Simulation summary

BaLaBi<sub>2</sub>S<sub>6</sub> (P2<sub>1</sub>/c)
functional: r2SCAN+rVV10
zz component of the Ba electric-field-gradient tensor in its principal axis system: 6.60 ×10²¹ V/m²
EFG asymmetry (Ba): 0.44
size of the Ba NMR quadrupolar coupling C<sub>Q</sub>: 37.7 MHz
maximum barium nuclear quadrupole resonance (NQR) frequency: 19.4 MHz
zz component of the La electric-field-gradient tensor in its principal axis system: 5.35 ×10²¹ V/m²
EFG asymmetry (La): 0.88

KVO(PO<sub>4</sub>) (P2<sub>1</sub>2<sub>1</sub>2<sub>1</sub>)
functional: r2SCAN+U
effective density of states for holes at room temperature: 1.1e+21 per cm³
spacing between the uppermost valence band and the next one of like spin: 0.00 eV
depth of the opposite-spin valence-band top below the VBM: 1.86 eV

Ba<sub>2</sub>Pt<sub>3</sub>O<sub>8</sub> (R-3m)
functional: hybrid DFT (HSE06)
calculated energy band gap: 1.96 eV

Na<sub>2</sub>LiIrCl<sub>6</sub> (R3)
functional: DFT (r2SCAN)
cohesive energy including spin-orbit coupling: 3.30 eV atom⁻¹